Within r2SCAN ΔSCF on r2SCAN+rVV10 geometries, a surface O atom (bonded to H and 3 In; 0.1 Å above the adsorbate-free surface's top heavy atom) beside reacted H2O2 (split into HO2 (on In) and H (on O)) on (111)-oriented bixbyite In2O3 with a bare surface (coverage = 0.56/nm2) (remark: other products may be lower) is found to have an E_B(O 1s) (adsorbate-free surface E_vac = 0, calibrated to one experimental line) of 537.15 eV, a ΔE_B(O 1s) relative to the substrate line of 2.21 eV, an initial-state contribution to the substrate-referenced oxygen 1s binding-energy shift of 1.05 eV and a ΔBE_final(O 1s) vs. substrate peak of 1.16 eV.